{"formula": "CaAg2SiS4", "sg": "I222", "xc": "DFT (r2SCAN)", "elastic constant C44 [GPa]": 13.4, "elastic constant C55 [GPa]": 11.2, "elastic constant C66 [GPa]": 15.3}
{"formula": "tetragonal AgHg₂AlS₄", "sg": "I4̄2m", "xc": "DFT (r2SCAN)", "elastic constant C11 [GPa]": 79.7, "elastic constant C12 [GPa]": 57.6, "elastic constant C13 [GPa]": 56.8, "elastic constant C33 [GPa]": 72.7, "elastic constant C44 [GPa]": 22.6, "elastic constant C66 [GPa]": 25.9}
{"formula": "orthorhombic Li₃NbO₄ (lithium orthoniobate)", "sg": "Pmn2₁", "xc": "DFT (r2SCAN)", "elastic constant C11 [GPa]": 121, "elastic constant C12 [GPa]": 50.1, "elastic constant C13 [GPa]": 50.9, "elastic constant C22 [GPa]": 114, "elastic constant C23 [GPa]": 49.6, "elastic constant C33 [GPa]": 64.0}
{"formula": "rhombohedral Bi₃InTe₆", "sg": "R3m", "xc": "r2SCAN+rVV10 and r2SCAN", "elastic constant C11 [GPa]": 58.5, "elastic constant C12 [GPa]": 32.2, "elastic constant C13 [GPa]": 18.7, "elastic constant C33 [GPa]": 32.4, "elastic constant C44 [GPa]": 7.0, "elastic constant C14 [GPa]": -2.8}
{"formula": "NH4Be2(BO3)F2", "sg": "R3", "xc": "r2SCAN+rVV10 and r2SCAN", "elastic constant C15 [GPa]": 1.1}
{"formula": "monoclinic AgZnInSe₃", "sg": "Cm", "xc": "r2SCAN+rVV10 and r2SCAN", "elastic constant C44 [GPa]": 20.5, "elastic constant C55 [GPa]": 17.7, "elastic constant C66 [GPa]": 11.6, "elastic constant C15 [GPa]": -1.6, "elastic constant C25 [GPa]": -5.1, "elastic constant C35 [GPa]": 7.0}
{"formula": "orthorhombic Na₂Ga₂GeSe₆", "sg": "Fdd2", "xc": "r2SCAN+rVV10 and r2SCAN", "elastic constant C11 [GPa]": 57.1, "elastic constant C12 [GPa]": 18.9, "elastic constant C13 [GPa]": 26.9, "elastic constant C22 [GPa]": 47.0, "elastic constant C23 [GPa]": 15.1, "elastic constant C33 [GPa]": 31.8}
{"formula": "monoclinic InAl₂N₃", "sg": "Cc", "xc": "DFT (r2SCAN)", "elastic constant C44 [GPa]": 90.4, "elastic constant C55 [GPa]": 84.2, "elastic constant C66 [GPa]": 118, "elastic constant C15 [GPa]": 45.9, "elastic constant C25 [GPa]": -40.9, "elastic constant C35 [GPa]": 0.3}
{"formula": "tetragonal MgZnSi₂P₄", "sg": "I4̄", "xc": "DFT (r2SCAN)", "elastic constant C16 [GPa]": -0.8}
{"formula": "monoclinic In(NO₃)₃ (indium nitrate)", "sg": "Cc", "xc": "DFT (r2SCAN)", "elastic constant C11 [GPa]": 18.8, "elastic constant C12 [GPa]": 2.1, "elastic constant C13 [GPa]": 10.9, "elastic constant C22 [GPa]": 24.4, "elastic constant C23 [GPa]": 10.0, "elastic constant C33 [GPa]": 28.4}
{"formula": "orthorhombic Cu₃TaTe₂S₂", "sg": "Cmm2", "xc": "DFT (r2SCAN)", "elastic constant C44 [GPa]": 20.8, "elastic constant C55 [GPa]": 19.2, "elastic constant C66 [GPa]": 29.1}
{"formula": "orthorhombic FeGaO3", "sg": "Pna21", "xc": "r2SCAN+U and HSE06", "elastic constant C44 [GPa]": 78.0, "elastic constant C55 [GPa]": 62.7, "elastic constant C66 [GPa]": 93.0}
{"formula": "monoclinic Fe₃B₇O₁₄", "sg": "Cc", "xc": "r2SCAN+U and HSE06", "elastic constant C46 [GPa]": -9.6}
{"formula": "monoclinic ZnZrNb₂O₈", "sg": "P2", "xc": "DFT (r2SCAN)", "elastic constant C11 [GPa]": 278, "elastic constant C12 [GPa]": 131, "elastic constant C13 [GPa]": 149, "elastic constant C22 [GPa]": 210, "elastic constant C23 [GPa]": 98.6, "elastic constant C33 [GPa]": 290}
{"formula": "tetragonal LaYCu₂O₂Se₂", "sg": "P4mm", "xc": "DFT (r2SCAN)", "elastic constant C11 [GPa]": 178, "elastic constant C12 [GPa]": 48.5, "elastic constant C13 [GPa]": 58.4, "elastic constant C33 [GPa]": 107, "elastic constant C44 [GPa]": 18.3, "elastic constant C66 [GPa]": 45.5}
{"formula": "orthorhombic Sr₂LaTaN₄", "sg": "Pmn2₁", "xc": "DFT (r2SCAN)", "elastic constant C44 [GPa]": 46.1, "elastic constant C55 [GPa]": 42.3, "elastic constant C66 [GPa]": 1.4}